Computed values

VSn₂S₃Se₃ (space group R3, No. 146), (0001) in-plane biaxial strain of +2.4%, no out-of-plane cell relaxation | PBEsol+DMFT | long-time d-shell moment in the paramagnet (maximum over sites): 0.355 Bohr magnetons | max. instantaneous d moment: 1.831 Bohr magnetons | quasiparticle mass renormalization: 1.231
Sc₃Co₆CdIn₂ (space group C2/m, No. 12) | PBEsol+DMFT | long-time d-shell moment in the paramagnet (maximum over sites): 0.203 Bohr magnetons | max. instantaneous d moment: 1.396 Bohr magnetons | quasiparticle mass renormalization: 1.507
NbAu₃ (space group P4/mmm, No. 123) | PBEsol+DMFT | long-time d-shell moment in the paramagnet (maximum over sites): 0.129 Bohr magnetons | max. instantaneous d moment: 1.766 Bohr magnetons | quasiparticle mass renormalization: 1.101
BaRh2Cd (space group R-3m) | PBEsol+DMFT | long-time d-shell moment in the paramagnet (maximum over sites): 0.114 Bohr magnetons | max. instantaneous d moment: 1.091 Bohr magnetons | quasiparticle mass renormalization: 1.262